With HSE06 (relaxed in HSE06), we obtain for interstitial chlorine in amorphous indium gallium zinc oxide (In:Ga:Zn = 1:4:1) (where at net charge -1 it sits as a chloride ion forming a 2.40 Å Cl–Ga bond plus 2.63 Å and 2.91 Å Cl–In bonds, electron chemical potential at the CBM, referred to (1/2)Cl2) (remark: a learned potential made the glass; not checked against measurements; one site in one model) an E^f (q = -1) of -0.87 eV.

Calculations on interstitial O in amorphous In-Ga-Zn oxide (In:Ga:Zn = 1:3:6) (at a site where it rests at charge 0 as a peroxide ion, with O bonded to Ga at 1.92 Å, Zn at 2.13 Å, Zn at 2.19 Å, and O bonded to Zn at 2.08 Å, Ga at 2.08 Å, Fermi level at the conduction band minimum, against ½O2) with HISS (remark: a learned potential made the glass; not checked against measurements, and a related check on crystals missed; one site in one model) yield an E^f (q = 0) of 1.01 eV.

With r2SCAN+rVV10//rev-vdW-DF2, we obtain for O(ads) on Mo(110) with an existing (CH3)3CN coverage of 1.7 nm⁻² (periodic surface cell of 1.75 square nanometres) (remark: the same calculation in rev-vdW-DF2 missed its lab check on clean surfaces) an energy of formation from H2O(g) and H2(g) of -2.01 eV.

With r2SCAN+rVV10//rev-vdW-DF2, we obtain for cyclo[C(CH3)CH2CH2CHCH] adsorbed on Ir(211) (remark: the same calculation in rev-vdW-DF2 missed its lab check) an energy of formation from CH4(g) and H2(g) of 3.50 eV.

Calculations on SiCl2SiCl3 adsorbed on Si-terminated tetragonal MoSi2(112) with RPBE//rev-vdW-DF2 (remark: the same calculation in rev-vdW-DF2 missed its lab check) yield a formation energy relative to HCl(g), SiH4(g) and H2(g) of -3.76 eV.

Calculations on H adatom on Al-terminated Al3Ta(110) with optB88-vdW//rev-vdW-DF2 (remark: the same calculation in rev-vdW-DF2 missed its lab check) yield an E_f [reference species: H2(g)] of 0.05 eV.

Calculations on B adatom on Si-terminated TaSi2(10-12) with RPBE//rev-vdW-DF2 (remark: the same calculation in rev-vdW-DF2 missed its lab check) yield an energy of formation from BH3(g) and H2(g) of -0.77 eV.

With rev-vdW-DF2, we obtain for Ti(CH3)2 adsorbed on Si-terminated C54-TiSi2(111) (remark: this method missed its lab check) a ΔE_f (vs. Ti(s), CH4(g), H2(g)) of 0.57 eV.

With r2SCAN+rVV10//rev-vdW-DF2, we obtain for SiCl2CH3 on the Si-terminated PtSi(011) surface (axes b < a < c) (remark: the same calculation in rev-vdW-DF2 missed its lab check) a formation energy with CH4(g), SiH4(g), HCl(g) and H2(g) as reference species of -2.84 eV.

Calculations on one H atom captured in an O vacancy in a-InGaZnO_x (In:Ga:Zn = 3:1:2) (averaged over sites, Fermi level at E_C, chemical potentials from ½O2 and ½H2) with HSE06 (relaxed in HSE06) (remark: a learned potential made the glass; not checked against measurements; some of its traps are shallow in r2SCAN, and may ionise in a larger cell) yield an E^f (q = -1) of 4.66 eV.

Calculations on Ta(HF)(NH)F2 on N-terminated ε-TaN(10-11) with rev-vdW-DF2 (remark: this method missed its lab check; some starts fell apart, so it may be short-lived) yield a reaction energy to form it from solid tantalum and gaseous HF, NH3 and H2 of -5.79 eV.

With r2SCAN+rVV10//rev-vdW-DF2, we obtain for P(CH3)2 adsorbed on Cu(111) (remark: the same calculation in rev-vdW-DF2 missed its lab check) a formation energy relative to CH4(g), PH3(g) and H2(g) of -0.29 eV.

Calculations on an interstitially incorporated N2 molecule in amorphous indium-gallium oxide (In:Ga molar ratio of 1:5) (relative to N2 gas with E_F at the conduction band minimum, for a void-adjacent site whose q = 0 configuration is molecular N2 with neither N metal-bound) with HISS (remark: a learned potential made the glass; not checked against measurements; without dispersion; one site in one model) yield an E^f (q = 0) of 1.38 eV.

Calculations on Cl on O's site in amorphous In-Ga-Zn oxide (In:Ga:Zn = 1:3:2) (at an O site originally bonded to Ga at 1.84 Å, Ga at 1.85 Å, Zn at 1.99 Å, Fermi level at the conduction band minimum, against ½Cl2 and ½O2) with r²SCAN (remark: a learned potential made the glass; not checked against measurements; one site in one model) yield an E^f (q = +1) of 1.91 eV.

Calculations on an interstitially incorporated O2 molecule in amorphous gallium-zinc oxide (Ga:Zn molar ratio of 2:1) (at a site beside a void where it rests at charge 0 as a triplet O2 molecule, with O bonded to Zn at 2.34 Å, Zn at 2.48 Å, and O bonded to Zn at 2.37 Å, Fermi level at the conduction band minimum, against O2 gas) with HISS (remark: a learned potential made the glass; not checked against measurements, and a related check on crystals missed; without dispersion; one site in one model; includes a lasting rearrangement of the glass) yield an E^f (q = 0) of 1.25 eV, an E^f (q = -1) of -0.87 eV and an E^f (q = -2) of -2.03 eV.

With optB88-vdW//rev-vdW-DF2, we obtain for CH3N on Al-terminated RuAl(100) (remark: the same calculation in rev-vdW-DF2 missed its lab check) a formation energy relative to CH4(g), NH3(g) and H2(g) of 0.53 eV.